{"compound": "Ti₂MnRu", "space_group": "Fm3̄m", "method": "DFT-r2SCAN", "⟨q_Bader⟩(Ti) [e]": 1.29, "⟨q_Bader⟩(Mn) [e]": -0.68, "⟨q_Bader⟩(Ru) [e]": -1.90}
{"compound": "Zr₃BS₂", "space_group": "C2/m", "method": "DFT-r2SCAN", "electric field gradient Vzz at B [×10²¹ V/m²]": -0.03}
{"compound": "Y₄Se₂S", "space_group": "R3̄m", "method": "r²SCAN+rVV10", "modulus of rigidity [GPa]": 42.9, "E-modulus [GPa]": 108, "negative ratio of transverse to axial strain": 0.26, "theoretical density [g cm⁻³]": 5.24, "modulus of hydrostatic compression [GPa]": 75.2, "universal anisotropic index": 1.1}
{"compound": "Ti₂ICl₅", "space_group": "Amm2", "method": "r²SCAN+U+rVV10", "Ti 3d orbital occupancy per atom": 2.5, "occupied Ti 3d band centre relative to the VBM [eV]": -2.70, "I 5p orbital occupancy per atom": 5.2, "occupied I 5p band centre relative to the VBM [eV]": -1.80, "Cl 3p orbital occupancy per atom": 5.4, "occupied Cl 3p band centre relative to the VBM [eV]": -3.46}
{"compound": "Sr₄Cu₆F₁₉", "space_group": "I23", "method": "DFT-r2SCAN", "formation enthalpy [eV per atom]": -2.77}
{"compound": "Ca₂NiIn₂", "space_group": "C2/m", "method": "DFT-r2SCAN", "real permittivity ε′ at 633 nm": -8.6, "Im(ε) at 633 nm": 16}
{"compound": "antiperovskite Mn₃NiN", "method": "DFT-r2SCAN", "⟨q_Bader⟩(Mn) [e]": 0.78, "⟨q_Bader⟩(Ni) [e]": -0.69, "⟨q_Bader⟩(N) [e]": -1.65}
{"compound": "Sr₆Au₂N₃Cl", "space_group": "P3̄m1", "method": "DFT-r2SCAN", "formation enthalpy [eV per atom]": -1.05}
{"compound": "Ti₂Mn₃Al", "space_group": "P4/mmm", "method": "DFT-r2SCAN", "imaginary part of the interband dielectric function at 3 eV": 15, "imaginary part of the interband dielectric function at 5 eV": 9.5}
{"compound": "TiNi", "space_group": "Pnma", "method": "DFT-r2SCAN", "unscreened intraband plasma energy [eV]": 2.22, "minimum unscreened plasma energy over polarizations [eV]": 1.92, "lowest plasmon energy [eV]": 16.07, "solar absorptivity of the opaque material [%]": 42, "visible transmittance T_vis at a film thickness of 10 nm [%]": 20, "width of the hyperbolic region [eV]": 0.00}
{"compound": "Fe₂Pt", "space_group": "Pnma", "method": "DFT-r2SCAN", "Fe 3d contribution to N(EF) in states per eV per Fe atom": 0.54, "Pt 5d contribution to N(EF) in states per eV per Pt atom": 0.23}
{"compound": "RbNaTiS₃", "space_group": "Cmcm", "method": "r²SCAN + spin-orbit coupling", "hole-band spin splitting [meV]": 0.00, "valence-band spin-splitting coefficient α [eV Å]": 0.00, "conduction-band spin splitting [meV]": 0.00, "conduction-band spin-splitting constant α [eV Å]": 0.00}